Computed values

Compound	Symmetry	Theory	Result
RbAuBr₃	No. 12	r²SCAN+rVV10	mass per unit volume 5.35 g/cm3; ΔE vs. competing phases -6 meV/atom; E_coh per atom 2.78 eV atom⁻¹
KPt2Cu3	P6/mmm	r2SCAN meta-GGA	incompressibility 100 GPa
NaFe₃O₂N₂	No. 166	r2SCAN meta-GGA	volume per atom 10 Å^3/atom
RbBeF₃	No. 221	DFT (PBE)	mass per unit volume 4.38 g/cm3; ΔE vs. competing phases 471 meV/atom; E_coh per atom 4.26 eV atom⁻¹
Rb2KCu3P2	R-3m	r2SCAN meta-GGA	E_form -0.4 eV atom⁻¹
TaI5	P63/mmc	optB86b-vdW	net magnetic moment μ 0.0 μB/atom
Mg(BF₄)I	No. 15	HSE06 hybrid DFT	theoretical band gap 5.1 eV
KSb(AsO₄)₂	No. 148	r2SCAN meta-GGA	mass per unit volume 3.96 g/cm3; E_coh per atom 4.17 eV atom⁻¹